formula & system & theory & remark & effective correlation energy U (charge +2) [eV] & effective correlation energy U (charge +1) [eV] & effective correlation energy U (charge 0) [eV] \\
\hline
Al$_{50}$N$_{50}$ glass & $\mathrm{Mo_{Al}}$ center, mean of the individual site values & HSE06 & this method failed its lab check in oxides; a learned potential made the glass & 0.85 & 1.04 & 0.64 \\